TbS2 (P21/c) by HSE06 -> ratio of electrical conductivity to relaxation time at 600 K without doping 0.00030 ×10¹⁸ per Ω m s, ratio of electrical conductivity to relaxation time at 900 K without doping 0.016 ×10¹⁸ per Ω m s